Rb2UO4 [I4/mmm], neutral Rb vacancy, 35-atom cell; GGA-PBEsol (remark: doubtful: the moment doesn't fit the electron count, so bands are partly filled on this k-mesh); total magnetization of the cell 0.552 Bohr magnetons; highest spin moment of any atom 0.024 Bohr magnetons
YWN3 [R3c, #161], nitrogen-site selenium (Se(N)), 1 in every 24 substituted; r2SCAN+D3(BJ); total magnetization of the cell 1 Bohr magnetons; highest spin moment of any atom 0.185 Bohr magnetons
MnFe2Rh9 [P4/mmm, #123], neutral missing iron atom (v(Fe)), calculated in a cell of 48 atoms; r2SCAN+rVV10 (remark: not the ground state; doubtful); total magnetization of the cell 44.19 Bohr magnetons
gamma-GaSe, gallium-site ruthenium (Ru(Ga)) (site 2 of 2), 1 in every 14 substituted; GGA-PBEsol; total magnetization of the cell 1 Bohr magnetons; highest spin moment of any atom 0.640 Bohr magnetons